{"compound": "H abstraction from adsorbed BH₂OC(CH₃)(CHC(CH₃)(O)), giving BHOC(CH₃)(CHC(CH₃)(O))* + H*, on Rh(100)", "method": "harmonic transition-state theory on RPBE//rev-vdW-DF2", "log10 of the reactive uptake coefficient per gas-surface collision at T = 300 °C": -6.1}
{"compound": "TaC", "space_group": "Fm-3m", "system": "dissolved Ga, rich limits set by the pure elements or spontaneous vacancies, ignoring other compounds", "method": "optB86b-vdW on r²SCAN geometries", "remark": "not checked against measurements", "equilibrium Ea for interstitial diffusion from the ground-state site, Ta-rich [eV]": 8.35, "equilibrium Ea for interstitial diffusion from the ground-state site, C-rich [eV]": 8.95}
{"compound": "β-Si₃N₄(0001) with NH₂ and NH coverages of 6.0 and 6.0 nm⁻²", "system": "etch step (*N)2(*NH)Si(CH3) + HCl(g) → (*N)2(*NH)SiCl + CH4(g) (HCl replacing CH3), 1.50 nm² surface cell", "method": "r²SCAN+rVV10", "remark": "not checked against measurements", "reaction energy from separated reactants to separated products [eV]": -1.30, "E(adsorbed products) − E(separated reactants) [eV]": -1.43, "energy required to desorb the volatile reaction product [eV]": 0.14}
{"compound": "SiH₂Cl adsorbed on (112)-oriented, Si-terminated tetragonal WSi₂ after prior adsorption of 18.5 W atoms/nm²", "system": "surface cell area 1.24 nm²", "method": "rev-vdW-DF2", "remark": "an adsorbed state may be short-lived; the layer is metastable", "closest Si(ads)–W(surf) contact [Å]": 2.42, "closest H(ads)–W(surf) contact [Å]": 1.90, "closest Cl(ads)–W(surf) contact [Å]": 2.46, "length of the longest Si-H bond within the adsorbed species [Å]": 1.70, "intramolecular Si–Cl bond length of the adsorbed species [Å]": 2.36}
{"compound": "SiClCH₃* dissociation to SiCH₃* and Cl* on NiSi(010) with mixed Ni/Si termination (indexed with b < a < c)", "method": "optB88-vdW//rev-vdW-DF2", "remark": "the same calculation in rev-vdW-DF2 missed its lab check; the surface itself rearranges; the barrier may be too low, as DFT didn't follow the whole path", "Ea from the adsorbed reactant [eV]": 0.41}
{"compound": "a-InZnO (In:Zn = 1:5)", "system": "11 O atoms (those within 4 Å of the defect) at interstitial H (charge -1; as H on metal; nearest metals Zn at 1.6 Å, Zn at 1.7 Å, Zn at 2.9 Å, Zn at 3.2 Å and Zn at 3.2 Å)", "method": "DFT-r2SCAN", "remark": "not checked against measurements; a learned potential made the glass; usually not the lowest form at this charge; includes a lasting rearrangement of the glass; without the cell's charged background, about 0.2 eV higher per unit of positive charge", "mean O 1s ΔBE (initial state, same atoms, defective minus defect-free) [eV]": -0.03}
{"compound": "non-crystalline In–Ga–Zn oxide with [In]:[Ga]:[Zn] = 1:4:1", "system": "Ga atom (bonded to 4 O; 2.25 Å from the defect) at interstitial H (charge +1; as a hydroxyl; nearest metals Ga at 2.2 Å, Zn at 2.4 Å, Ga at 2.7 Å, In at 2.8 Å and In at 2.9 Å)", "method": "DFT-r2SCAN", "remark": "not checked against measurements; a learned potential made the glass; without the cell's charged background, about 0.2 eV higher per unit of positive charge; with the core hole its sign may differ", "initial-state gallium 1s core-electron binding energy minus its mean value in the film without defects [eV]": 0.26, "change in the atom's initial-state Ga 1s binding energy on introducing the defect [eV]": 0.36}
{"compound": "a-InZnO (In:Zn = 1:3)", "system": "O atom (bonded to 4 Zn; 3.89 Å from the defect) at an O vacancy holding two H (charge +2; as one H on metal and a hydroxyl; the missing O was bonded to 1 In and 3 Zn; nearest metals In at 1.9 Å, Zn at 2.2 Å, Zn at 2.2 Å, Zn at 2.3 Å and In at 3.3 Å)", "method": "LAK on r²SCAN geometries", "remark": "such values missed their lab check; a learned potential made the glass", "¹⁷O C_Q [MHz]": 3.31}
{"compound": "the gas-phase abstraction Si(OCH3)4 + NH2 → Si(OCH2)(OCH3)3 + NH3", "method": "ωB97X-D3(BJ)", "change in entropy from reactants to products at 298 K and 1 bar [J/(mol K)]": 13.5, "ZPE contribution to the enthalpy of reaction [kJ/mol]": 2.3}
{"compound": "4H-SiC", "system": "Cl atom occupying a C lattice site neighboring a N atom occupying a C lattice site, 4H polytype, charge +1, spin 1/2, on the hexagonal site of C and the hexagonal site of C, about C1 symmetry, nucleus: Si with 4 C at 1.88 to 1.90 Å and 1 Si at 2.64 Å, 2.64 Å from the atom with the most spin", "method": "r²SCAN on HSE06 geometries", "remark": "the isotropic part lacks core polarization", "Fermi-contact hyperfine coupling a for silicon-29 [MHz]": -19.1, "axial component b of the ²⁹Si hyperfine tensor (A∥ = a + 2b) [MHz]": -1.37}
{"compound": "aqueous SiF2-NH in the ring SiF2NH(SiH2NH)3", "system": "before any attack on the bond shown by the dash", "method": "B3LYP-D4/C-PCM", "distance between the central Si and the leaving N [Å]": 1.690}
{"compound": "hydroxylated monoclinic HfO2(-111), with 2.3 terminal OH and 2.3 bridging OH per nm²", "system": "band of the symmetric W-F stretch of F bonded to W (one mode per cell) at the reacting site after the step O-H* + WF6 → O-WF5* + HF, 1.3 nm² cell", "method": "r²SCAN+rVV10", "remark": "not checked against measurements; other bonds also changed, which the equation doesn't show; the product may have lower forms", "IR intensity per cell with the field normal to the surface [km/mol]": 23}
{"compound": "ordered In₀.₂₅Al₀.₇₅As", "space_group": "P4̄3m, No. 215", "system": "Ta atom occupying an In lattice site, alloy with ordered site occupancies", "method": "G0W0 from r²SCAN + r²SCAN relaxation energies", "remark": "spin-orbit coupling matters here, and is left out; less sure for a partly filled d or f shell; not converged with the cell's size; not checked against measurements", "(2+/+) level relative to the valence band maximum [eV]": 0.67}
{"compound": "CH₂N_ads → CH₂_ads + N_ads on aluminum-terminated NiAl(100)", "method": "rev-vdW-DF2", "remark": "not checked against measurements", "ΔE of reaction with adsorbates at infinite separation [eV]": -1.05}
{"compound": "a-HfO₂-coated WS₂ monolayer", "system": "O atom (bonded to 1 O at 1.44 Å and 3 Hf at 2.30 to 2.32 Å; 1.4 Å from the defect's centre; 3.2 Å into the amorphous HfO2 from the interface) at an O dangling bond (backed by one Hf) (charge +1; 2.5 Å into the amorphous HfO2 from the interface) in a stack", "method": "HSE06 ΔSCF on HSE06+D3(BJ) geometries", "remark": "atoms' shifts narrowly missed their lab check; one small model of the interface; atoms move off their sites", "ΔBE (O 1s, same atom, with defect minus without) [eV]": 3.12}
{"compound": "amorphous ZrSiO4", "system": "reaction Zr-O + NH3 → Zr-NH2 + H-O of one molecule with one Zr-O bond, at one 2.19 Å bond picked as typical, with the attacked Zr bonded to 7 O, and the leaving O to 1 Si and 2 Zr at angles of 102° and 105° to the bond", "method": "transition-state theory on r²SCAN+rVV10", "remark": "not checked against measurements; a learned potential made the glass; other bonds change too; may be several orders of magnitude too high; the search is unsure in glasses with a metal; leaves out any barrier to the bond's final parting; includes a lasting rearrangement of the glass; no tunnelling or back reaction", "decadic logarithm of the rate in s⁻¹, normalised per bond, with the dissolved molecules in equilibrium with 1 bar of gas at 25 °C": -26.2}
{"compound": "non-crystalline In–Ga–Zn oxide with [In]:[Ga]:[Zn] = 1:3:6", "system": "Zn atom (bonded to 4 O at 1.87 to 2.14 Å), defect-free quenched configuration #7", "method": "HSE06 on r²SCAN geometries", "remark": "such values missed their lab check; a learned potential made the glass", "⁶⁷Zn quadrupolar coupling constant C_Q [MHz]": -31.6}
{"compound": "wurtzite GaN", "space_group": "P63mc", "system": "interstitial Rh, charge 0, spin 1/2, about C1 symmetry, nucleus: Ga with 4 N at 1.89 to 2.12 Å and 1 Rh at 2.30 Å, 2.3 Å from the atom with the most spin", "method": "PBEsol on HSE06 geometries", "remark": "the isotropic part lacks core polarization", "gallium-69 contact hyperfine constant [MHz]": -42.2, "anisotropic part (A∥ − a_iso)/2 of the ⁶⁹Ga hyperfine interaction [MHz]": 4.06}
{"compound": "tetragonal SrTiO3", "space_group": "I4/mcm", "system": "Co on Ti's site, charge +1, spin 1, about C1 symmetry, nucleus: O with 1 Co at 1.85 Å, 1 Ti at 2.14 Å and 4 Sr at 2.69 to 2.76 Å, 1.85 Å from the atom with the most spin", "method": "PBEsol on HSE06 geometries", "remark": "a lower, rearranged state exists; some of the distortion may be the host's own", "a_iso(¹⁷O) [MHz]": -2.07, "A_dip(¹⁷O) (A∥ = A_iso + 2A_dip) [MHz]": 3.62, "¹⁷O nuclear quadrupole coupling e²Qq/h [MHz]": -8.79, "integrated spin magnetization in the atom's Voronoi volume [electrons]": -0.007}
{"compound": "adsorbed CHCHCHCHCCH on Cu(111)", "method": "rev-vdW-DF2", "net Bader charge of the adsorbate [e]": -1.05, "change in work function due to adsorption of one adsorbate per 0.9 nm² [eV]": -0.86, "highest harmonic vibrational frequency of the adsorbate [cm⁻¹]": 3028}
{"compound": "a-InGaO (In:Ga = 1:1)", "system": "In atom (bonded to 5 O; to 6 O without the defect; 2.70 Å from the defect) at an O vacancy (charge +2; the missing O was bonded to 3 In and 1 Ga; nearest metals In at 2.4 Å, In at 2.5 Å, Ga at 2.7 Å, In at 2.7 Å and Ga at 3.2 Å)", "method": "DFT-r2SCAN", "remark": "not checked against measurements; a learned potential made the glass; the structure isn't a minimum in HSE06; without the cell's charged background, about 0.2 eV higher per unit of positive charge; with the core hole its sign may differ", "initial-state indium 1s core-electron binding energy minus its mean value in the film without defects [eV]": 0.34, "change in the atom's initial-state In 1s binding energy on introducing the defect [eV]": 0.38}
{"compound": "H2 adsorbed on Al-terminated Al3Ti(110) precovered with 17.1 Al per nm²", "system": "1.4 nm² cell", "method": "r²SCAN+rVV10//rev-vdW-DF2", "remark": "the same calculation in rev-vdW-DF2 missed its lab check on clean surfaces", "E_ads (negative if bound) [eV]": -0.03, "ΔΔE_ads vs. clean surface (positive = weaker binding) [eV]": 0.01}
{"compound": "ordered In₀.₂₅Al₀.₇₅P", "space_group": "P4̄3m, No. 215", "system": "Mn atom occupying an In lattice site, alloy with ordered site occupancies", "method": "DD-RSH-CAM", "remark": "a charge may not be stable; this method missed its lab check on levels", "PL band width W(300 K) for electron capture by the 0 state [eV]": 0.24}
{"compound": "gas-phase abstraction Sc(Me-amd)Cp2 + OH → Sc(CH3NC(CH2)NCH3)Cp2 + H2O", "system": "Me-amd: N,N'-dimethylacetamidinate", "method": "ωB97X-D3(BJ)", "activation entropy at 298 K and 1 bar relative to the separated reactants on the doublet surface [J/(mol K)]": -154.4, "zero-point energy correction to the activation enthalpy from separated reactants (doublet pathway) [kJ/mol]": -4.1}